{"compound": "AlInS₃", "space_group": "No. 169", "method": "r²SCAN", "total magnetic moment per atom [μ_B/atom]": 0.00}
{"compound": "Al₂TeO₆", "space_group": "No. 60", "method": "r²SCAN", "total magnetic moment per atom [μ_B/atom]": 0.00}
{"compound": "SnTiF₆", "space_group": "No. 5", "method": "r²SCAN", "total magnetic moment per atom [μ_B/atom]": 0.00}
{"compound": "MgKCsBr₂Cl₂", "space_group": "No. 26", "method": "r²SCAN", "total magnetic moment per atom [μ_B/atom]": 0.00}
{"compound": "V₂TiO₆", "space_group": "No. 136", "method": "r²SCAN", "remark": "the magnetic order is undecided", "total magnetic moment per atom [μ_B/atom]": 0.22}
{"compound": "Nb₂Ti₂CN₃", "space_group": "No. 166", "method": "r²SCAN", "total magnetic moment per atom [μ_B/atom]": 0.00}
{"compound": "NbCrMnO₆", "space_group": "No. 149", "method": "r²SCAN", "total magnetic moment per atom [μ_B/atom]": 0.00}
{"compound": "ilmenite-type CuVO3", "space_group": "R-3", "method": "r2SCAN+U", "total magnetic moment per atom [μ_B/atom]": 0.00}
{"compound": "Zr5NbN5H2", "space_group": "P3m1", "method": "r²SCAN", "total magnetic moment per atom [μ_B/atom]": 0.00}
{"compound": "Cu₂Se", "space_group": "No. 96", "method": "r2SCAN+rVV10", "total magnetic moment per atom [μ_B/atom]": 0.00}
{"compound": "Cu3Ta7O19", "space_group": "P63/mcm", "method": "r2SCAN+U", "total magnetic moment per atom [μ_B/atom]": 0.00}
{"compound": "cubic TaC", "method": "r2SCAN+rVV10", "total magnetic moment per atom [μ_B/atom]": 0.00}
{"compound": "ScV5C6", "space_group": "C2/m", "method": "r²SCAN", "total magnetic moment per atom [μ_B/atom]": 0.00}
{"compound": "Ir₆Mo₂ScLi₃", "space_group": "No. 71", "method": "r2SCAN+rVV10", "total magnetic moment per atom [μ_B/atom]": 0.00}
{"compound": "NaZn2(HPO4)(PO4)", "space_group": "P-1", "method": "r2SCAN+rVV10", "total magnetic moment per atom [μ_B/atom]": 0.00}
{"compound": "AlSi₇C₇N", "space_group": "No. 160", "method": "HSE06", "total magnetic moment per atom [μ_B/atom]": 0.00}
{"compound": "MgBa₂H₂O₂", "space_group": "No. 139", "method": "HSE06", "total magnetic moment per atom [μ_B/atom]": 0.00}
{"compound": "CuO", "space_group": "No. 55", "method": "r2SCAN+U", "total magnetic moment per atom [μ_B/atom]": 0.00}
{"compound": "TaHf₃Sc₈N₁₂", "space_group": "No. 194", "method": "r²SCAN", "total magnetic moment per atom [μ_B/atom]": 0.00}
{"compound": "MoPb₂O₄", "space_group": "No. 14", "method": "r2SCAN+U", "total magnetic moment per atom [μ_B/atom]": 0.00}
{"compound": "Bi₄Au₃Y₃", "space_group": "No. 220", "method": "r2SCAN+rVV10", "total magnetic moment per atom [μ_B/atom]": 0.00}
{"compound": "FeZn₃Cu₅S₉", "space_group": "No. 157", "method": "r²SCAN", "total magnetic moment per atom [μ_B/atom]": 0.21}
{"compound": "La₃PS₂", "space_group": "No. 71", "method": "r²SCAN", "total magnetic moment per atom [μ_B/atom]": 0.00}
{"compound": "YMg3Hf12C4N12", "space_group": "Im-3m", "method": "r²SCAN", "total magnetic moment per atom [μ_B/atom]": 0.00}